Calculated properties

When Tl₃NdY₂Se₆ in C2/m is calculated with r²SCAN+rVV10, the hole mass (normal to the ab plane) is 0.17 m_e, the hole mass (along a) is 0.42 m_e and the hole mass (along b) is 0.42 m_e.